Calculated properties

Within PBEsol, Si: the Si(001) surface with 3 O and 1 H added, structure ecf5da is found to have a total energy change from the initial state of 0.08 eV.
Within PBEsol, HfO2: polar orthorhombic HfO2 with 1 N and 3 H added, and 1 O removed, in charge state −1, structure dd8f58 is found to have a total energy change from the initial state of -0.38 eV.